## monoclinic Li₃Mn₅Ni₅Ge₅ (lithium manganese nickel germanide) [C2, #5]
r²SCAN results
bulk modulus: 110 GPa

## ζ-V₂O₅ [C2/m, #12]
r²SCAN+U results
bulk modulus: 64 GPa
measured: V2O5 (Pmmn): bulk modulus 50 GPa

## cubic Hf-Rh-Bi compound HfRhBi [F-43m, #216]
r²SCAN+rVV10 results
bulk modulus: 144 GPa

## Ti2W3Al [R-3m]
r²SCAN results
bulk modulus: 189 GPa

## Nb4RuGe3 [I4/mcm]
r²SCAN results
bulk modulus: 199 GPa

## cubic Li-Mn-Cu compound LiMnCu₆ [Fm-3m, #225]
r²SCAN results
bulk modulus: 122 GPa

## rhombohedral HgNi₃O₂(TeO₃)₂ [R-3m, #166]
r²SCAN+U results
bulk modulus: 88 GPa

## monoclinic In₁₁S₁₆ (indium sulfide) [C2/m, #12]
PBEsol results
bulk modulus: 55 GPa

## PaU3MoRe [P3m1]
r²SCAN+rVV10 results
bulk modulus: 192 GPa

## hexagonal RaNiO₃ (radium nickel oxide) [P6₃/mmc, #194]
r²SCAN+U results
bulk modulus: 95 GPa

## OsSe2 [Pa-3]
r²SCAN results
bulk modulus: 172 GPa

## tetragonal Ba₄Ga₅AlO₁₂Te [I-4, #82]
r²SCAN results
bulk modulus: 78 GPa

## orthorhombic BaGe₂O₅ [Cmce, #64]
r²SCAN results
bulk modulus: 113 GPa

## trigonal LuBeAsTe [P3m1, #156]
r²SCAN results
bulk modulus: 66 GPa

## rutile TiO₂ [P4₂/mnm, #136]
r²SCAN results
bulk modulus: 235 GPa
measured: bulk modulus 215 GPa (rutile)

## orthorhombic WIrB₄ (tungsten iridium boride) [Pmma, #51]
r²SCAN results
bulk modulus: 317 GPa